Calculated properties

We ran r2SCAN on Cu5Sc3In2O10 in C222_1, No. 20 and found that its electronic permittivity by r2SCAN is 5.26.

We ran r2SCAN on Y11PaTa3MoO28 in P2, No. 3 and found that its largest atomic moment is 1.58 μB, its magnetisation is 0.00 T and its lead of parallel spins over the best other order is -1 meV per magnetic atom.

We ran HSE06 on Cu3WO6 in Pa-3, No. 205 and found that its net magnetic moment is 0.00 μB/atom.

When the (100) facet of Ca4La2Ga5Hf2Si4BO28 in C2, No. 5 (against: SiC) is calculated with r2SCAN, the semilocal ionisation energy is 7.17 eV and the semilocal electron affinity is 2.35 eV.

When Cr2Zr2TiO12 in Pbcn, No. 60 is calculated with r2SCAN (remark: without LO-TO splitting), the highest zone-center phonon frequency is 1048 cm-1.

When the (001) surface of Co2Pt2N in I4/mmm is calculated with r2SCAN, the surface energy is 1.44 J/m2.

We ran r2SCAN+rVV10, with faces that a learned potential relaxed and DFT didn't on AgCuZnSnO4 in I-4, No. 82 (face: (0 0 1)) and found that its formation energy of a 5 nm particle, from slabs that a learned potential relaxed and DFT didn't is -0.954 eV per atom.

When the (01-15) facet of La2Cu2Te in R-3m, No. 166 is calculated with r2SCAN, the work function is 3.17 eV.

When Ca3MoO6 in R-3c, No. 167 is calculated with r2SCAN+U, the net magnetic moment is 0.00 μB/atom.

We ran r2SCAN on CrZr30TiO15N33 in P1, No. 1 and found that its shear modulus is 91 GPa and its Young's modulus is 237 GPa.

We ran r2SCAN on H_{i} in TiMoC2 in P6_3/mmc, No. 194 and found that its binding energy of one added H atom is -1.33 eV, its volume that one added H atom takes up is 2.3 Å³ and its change of the cell's net moment with one H atom added is 0.00 μB.

When LiMg4RhF12 in Cmm2, No. 35 is calculated with r2SCAN, the formation energy is -3.31 eV/atom.